Computed values

At the PET-OMat-S (machine-learned potential) level, YNiP (space group P6₃/mmc, No. 194) shows a lowest Γ-point phonon frequency excluding acoustic modes (imaginary reported as negative) of 124.2 cm^-1.

According to PBEsol+D3(BJ), MgCdSTe (space group P3m1, No. 156) has a lowest Γ-point phonon frequency excluding acoustic modes (imaginary reported as negative) of 33.39 cm^-1.

According to PET-OMat-S (machine-learned potential), GaAlN2 (space group P4/mmm) (at 12 GPa) has a lowest Γ-point phonon frequency excluding acoustic modes (imaginary reported as negative) of 223.3 cm^-1.

According to PET-OMAD-S (machine-learned potential), Mg₄Cu₄As₃P (space group I4mm, No. 107) has a lowest Γ-point phonon frequency excluding acoustic modes (imaginary reported as negative) of 74.58 cm^-1.

At the r²SCAN level, Al₃GaP₂As₂ (space group Amm2, No. 38) (+0.8% strain applied along the [100] axis) shows a lowest Γ-point phonon frequency excluding acoustic modes (imaginary reported as negative) of 82.10 cm^-1, an average ε_∞ of 8.386 and a polarization-averaged long-wavelength refractive index of 2.896.

At the PBEsol level, calcite CaCO₃ shows a lowest Γ-point phonon frequency excluding acoustic modes (imaginary reported as negative) of 98.34 cm^-1.

At the PET-OMAD-S+D3(BJ) (machine-learned potential) level, BAl4As4Sb (space group I-4m2) shows a lowest Γ-point phonon frequency excluding acoustic modes (imaginary reported as negative) of 52.69 cm^-1.

According to r²SCAN, InGaAl₂P₄ (space group Cm, No. 8) ((001) biaxial strain, ε = -1.5%) has a lowest Γ-point phonon frequency excluding acoustic modes (imaginary reported as negative) of 67.85 cm^-1, an average ε_∞ of 8.310 and a polarization-averaged long-wavelength refractive index of 2.883.